Simulation summary

Formula & Space group & Method & Result \\
\hline
Ni9 P5 Sr1 & #194 & r2SCAN meta-GGA & states at the Fermi level per eV per atom of its element (Sr 4d) 0.48; states at the Fermi level per eV per atom of its element (Ni 3d) 0.58; states at the Fermi level per eV per atom of its element (P 3p) 0.37 \\
Ba3 Cu3 Si2 & #166 & r2SCAN meta-GGA & states at the Fermi level per eV per atom of its element (Ba 5d) 0.75; states at the Fermi level per eV per atom of its element (Cu 3d) 0.054; states at the Fermi level per eV per atom of its element (Si 3p) 0.14 \\
Ag4 Si1 Te5 & #79 & r²SCAN+rVV10 & states at the Fermi level per eV per atom of its element (Ag 4d) 0.11; states at the Fermi level per eV per atom of its element (Si 3p) 0.080; states at the Fermi level per eV per atom of its element (Te 5s) 0.011; states at the Fermi level per eV per atom of its element (Te 5p) 0.49 \\
Rh4Zn2InSn & P4/mmm & r2SCAN meta-GGA & states at the Fermi level per eV per atom of its element (Rh 4d) 0.20; states at the Fermi level per eV per atom of its element (Zn 3d) 0.006; states at the Fermi level per eV per atom of its element (In 5s) 0.021; states at the Fermi level per eV per atom of its element (In 5p) 0.11; states at the Fermi level per eV per atom of its element (Sn 5s) 0.016; states at the Fermi level per eV per atom of its element (Sn 5p) 0.14 \\